Relaxed structures from a DFT study of these cases:
- cleavage on the (100) plane of TiAl (P4/mmm); L10 structure
- the (100) surface of TiAl (P4/mmm); L10 structure, cut between atomic planes 1.99 Å apart, with Ti and Al outermost on both sides

They can include metastable forms, forms that only their symmetry keeps from distorting, and reference structures, such as a clean host or a free molecule. Many lattices were held, and may come from another functional. Learned potentials proposed many of the starting structures, and made any amorphous part.

A slab (8 Al and 8 Ti atoms), relaxed in r2SCAN with the first 4 atoms held:
16
Lattice="3.9752 0 0 0 4.062 0 0 0 26.4" pbc="T T F"
Ti 1.988 0 12.213
Al 0 2.031 12.213
Ti 0 0 14.2
Al 1.988 2.031 14.2
Ti 0 0 6.297
Al 1.988 2.031 6.289
Al 0 2.031 8.205
Ti 1.988 0 8.256
Ti 0 0 10.234
Al 1.988 2.031 10.231
Ti 1.988 0 16.179
Al 0 2.031 16.182
Ti 0 0 18.158
Al 1.988 2.031 18.209
Ti 1.988 0 20.117
Al 0 2.031 20.124

A slab (8 Al and 8 Ti atoms, net moment 2.5 μB), relaxed in r2SCAN with the first 4 atoms held:
16
Lattice="3.9752 0 0 0 4.062 0 0 0 26.4" pbc="T T F"
Ti 1.987 0 12.213
Al 0 2.031 12.213
Ti 0 0 14.201
Al 1.987 2.031 14.201
Ti 0 0 6.293
Al 1.987 2.031 6.268
Ti 1.987 0 8.213
Al 0 2.031 8.218
Ti 0 0 10.227
Al 1.987 2.031 10.221
Ti 1.987 0 16.187
Al 0 2.031 16.193
Ti 0 0 18.201
Al 1.987 2.031 18.195
Ti 1.987 0 20.121
Al 0 2.031 20.145
